Calculated properties

| Formula | Space group | Theory | Nearest neighbours (V–Cr) [Å] | Nearest neighbours (V–Mn) [Å] |
|---|---|---|---|---|
| orthorhombic V6Cr5Mn | Immm | r2SCAN meta-GGA | 2.54 | 2.55 |